Simulation summary

compound, symmetry, system, method, calculated electronic band gap [eV]
NiSnSb₂ (nickel tin antimonide), #160, -, PBEsol, 0.00
ordered W₀.₂₅Mo₀.₇₅N, #164, "uniaxially strained by -2.25% along [0001], zero transverse strain", PBE, 0.00